Computed values

When the (11-23) facet of Sc5Pd4Pt5ZnSn4 (space group R3m, rhombohedral) is calculated with r2SCAN, the surface energy is 1.3 J/m2. When the (114) facet of LaZnPO (space group P4/nmm, tetragonal) is calculated with r2SCAN+rVV10, the surface energy is 1.1 J/m2. When the (010) facet of ZrFe4Si2 (space group Pnnm, orthorhombic) is calculated with r2SCAN, the surface energy is 2.3 J/m2. We ran r2SCAN+rVV10 on the (011) facet of CsYCdSe3 (space group Cmcm, orthorhombic) and found that its surface energy is 0.5 J/m2. When the (10-13) facet of Sc2GaTe (space group P63/mmc, hexagonal) is calculated with r2SCAN, the surface energy is 1.0 J/m2. We ran r2SCAN on the (100) facet of Ca5Ga19Si (space group I4, tetragonal) and found that its surface energy is 0.8 J/m2.